First-principles data

V₃Sb₄ (space group C2/m) was studied in r2SCAN meta-GGA, where its shear modulus equals 54.7 GPa, its Young's modulus equals 133 GPa, its Poisson ratio equals 0.22, its density equals 7.13 g/cm³, its hydrostatic bulk modulus equals 77.9 GPa and its universal anisotropy index equals 0.48. Within r2SCAN meta-GGA, TaGaAs (space group P4/nmm) is found to have a shear modulus of 90.0 GPa, a Young's modulus of 226 GPa, a Poisson ratio of 0.26, a density of 10.7 g/cm³, a hydrostatic bulk modulus of 154 GPa and a universal anisotropy index of 0.62. Ti2NbSnN (space group Cmcm) was studied in r2SCAN meta-GGA, where its shear modulus equals 52.9 GPa, its Young's modulus equals 143 GPa, its Poisson ratio equals 0.35, its density equals 7.00 g/cm³, its hydrostatic bulk modulus equals 154 GPa and its universal anisotropy index equals 0.98. Within r2SCAN meta-GGA, Y₃RuAu₂ (space group P4/mmm) is found to have a shear modulus of 38.7 GPa, a Young's modulus of 103 GPa, a Poisson ratio of 0.33, a density of 9.65 g/cm³, a hydrostatic bulk modulus of 102 GPa and a universal anisotropy index of 0.03. PrCuSn (space group P63/mmc) was studied in r2SCAN meta-GGA, where its shear modulus equals 46.4 GPa, its Young's modulus equals 115 GPa, its Poisson ratio equals 0.24, its density equals 7.40 g/cm³, its hydrostatic bulk modulus equals 71.3 GPa and its universal anisotropy index equals 0.36. SrCaFeO₄ (space group I4mm) was studied in r2SCAN+U, where its shear modulus equals 73.5 GPa, its Young's modulus equals 186 GPa, its Poisson ratio equals 0.27, its density equals 4.68 g/cm³, its hydrostatic bulk modulus equals 134 GPa and its universal anisotropy index equals 0.03. Zr₂Mo₄Ga₃C₃ (space group C2/c) was studied in r2SCAN meta-GGA, where its shear modulus equals 99.9 GPa, its Young's modulus equals 253 GPa, its Poisson ratio equals 0.27, its density equals 7.96 g/cm³, its hydrostatic bulk modulus equals 180 GPa and its universal anisotropy index equals 0.08. ordered Mg₀.₂₅Cd₀.₂₅Zn₀.₅Te (space group I-42m) was studied in r2SCAN+rVV10, where its shear modulus equals 17.7 GPa, its Young's modulus equals 47.1 GPa, its Poisson ratio equals 0.33, its density equals 5.22 g/cm³, its hydrostatic bulk modulus equals 45.7 GPa and its universal anisotropy index equals 0.76. MgCoSiO4 (space group Pnma) was studied in r2SCAN+U, where its shear modulus equals 70.4 GPa, its Young's modulus equals 181 GPa, its Poisson ratio equals 0.29, its density equals 3.97 g/cm³, its hydrostatic bulk modulus equals 139 GPa and its universal anisotropy index equals 0.31. Within r2SCAN+rVV10, C₁₀H₁₁NO₂ (space group P-1) is found to have a shear modulus of 7.6 GPa, a Young's modulus of 19.6 GPa, a Poisson ratio of 0.29, a density of 1.44 g/cm³, a hydrostatic bulk modulus of 14.3 GPa and a universal anisotropy index of 3.7. Within r2SCAN meta-GGA, LiCd₂GaS₄ (space group I-42m) is found to have a shear modulus of 19.8 GPa, a Young's modulus of 52.7 GPa, a Poisson ratio of 0.33, a density of 3.93 g/cm³, a hydrostatic bulk modulus of 52.1 GPa and a universal anisotropy index of 1.1. Within r2SCAN meta-GGA, Ca₂Pd₄AuSn₃ (space group P-4m2) is found to have a shear modulus of 10.2 GPa, a Young's modulus of 29.3 GPa, a Poisson ratio of 0.44, a density of 8.19 g/cm³, a hydrostatic bulk modulus of 70.7 GPa and a universal anisotropy index of 7.8. Within r2SCAN meta-GGA, Y₂Ni₂Ga (space group C2/c) is found to have a shear modulus of 36.3 GPa, a Young's modulus of 96.8 GPa, a Poisson ratio of 0.33, a density of 6.60 g/cm³, a hydrostatic bulk modulus of 96.4 GPa and a universal anisotropy index of 0.21. Within r2SCAN meta-GGA, Cs₂ZnH₄ (space group Pnma) is found to have a shear modulus of 9.2 GPa, a Young's modulus of 22.9 GPa, a Poisson ratio of 0.24, a density of 3.72 g/cm³, a hydrostatic bulk modulus of 14.7 GPa and a universal anisotropy index of 0.13. Within r2SCAN meta-GGA, Ag3Zn (space group P4/mmm) is found to have a shear modulus of 27.5 GPa, a Young's modulus of 75.9 GPa, a Poisson ratio of 0.38, a density of 9.84 g/cm³, a hydrostatic bulk modulus of 105 GPa and a universal anisotropy index of 3.0. Within r2SCAN meta-GGA, La₂Au₃Sb (space group Fmmm) is found to have a shear modulus of 31.1 GPa, a Young's modulus of 82.7 GPa, a Poisson ratio of 0.33, a density of 10.8 g/cm³, a hydrostatic bulk modulus of 75.4 GPa and a universal anisotropy index of 0.39. Within r2SCAN meta-GGA, Pt₃In (space group I4/mmm) is found to have a shear modulus of 53.0 GPa, a Young's modulus of 147 GPa, a Poisson ratio of 0.39, a density of 17.9 g/cm³, a hydrostatic bulk modulus of 215 GPa and a universal anisotropy index of 0.91. Experimentally, Pt3In (yixunite, Pm-3m) has a density of 18.33 g/cm³ (given as specific gravity). Within r2SCAN meta-GGA, YbPd2Ge2 (space group I4/mmm) is found to have a shear modulus of 30.7 GPa, a Young's modulus of 83.9 GPa, a Poisson ratio of 0.37, a density of 9.62 g/cm³, a hydrostatic bulk modulus of 103 GPa and a universal anisotropy index of 0.44. Within r2SCAN+rVV10, ZrNbTe₃ (space group C2/m) is found to have a shear modulus of 51.9 GPa, a Young's modulus of 128 GPa, a Poisson ratio of 0.23, a density of 7.58 g/cm³, a hydrostatic bulk modulus of 79.8 GPa and a universal anisotropy index of 0.12. B2 ScCo was studied in r2SCAN meta-GGA, where its shear modulus equals 66.4 GPa, its Young's modulus equals 163 GPa, its Poisson ratio equals 0.23, its density equals 5.58 g/cm³, its hydrostatic bulk modulus equals 101 GPa and its universal anisotropy index equals 0.07. Nb₄AlC₂S (space group P-6m2) was studied in r2SCAN meta-GGA, where its shear modulus equals 118 GPa, its Young's modulus equals 294 GPa, its Poisson ratio equals 0.24, its density equals 6.65 g/cm³, its hydrostatic bulk modulus equals 188 GPa and its universal anisotropy index equals 0.28. Within r2SCAN meta-GGA, LaIrP (space group P213) is found to have a shear modulus of 32.0 GPa, a Young's modulus of 89.0 GPa, a Poisson ratio of 0.39, a density of 9.57 g/cm³, a hydrostatic bulk modulus of 135 GPa and a universal anisotropy index of 0.55. Within r2SCAN meta-GGA, Hf₂CoNi (space group Amm2) is found to have a shear modulus of 42.6 GPa, a Young's modulus of 117 GPa, a Poisson ratio of 0.38, a density of 12.4 g/cm³, a hydrostatic bulk modulus of 156 GPa and a universal anisotropy index of 3.2. Within r2SCAN meta-GGA, ZrPd5P (space group P4/mmm) is found to have a shear modulus of 55.1 GPa, a Young's modulus of 150 GPa, a Poisson ratio of 0.36, a density of 9.91 g/cm³, a hydrostatic bulk modulus of 180 GPa and a universal anisotropy index of 0.64.